First-principles data

compound  symmetry  method  result
monoclinic La₂AsN  P2/c, #13  r²SCAN+rVV10  energy separation between the two highest valence bands 0.00 eV
KTl3F6  I4/m  r2SCAN meta-GGA  E_hull 17 meV/atom; cohesive energy 3.44 eV atom⁻¹; crystallographic density D_x 6.65 g/cm3; E_form (SOC) -2.148 eV atom⁻¹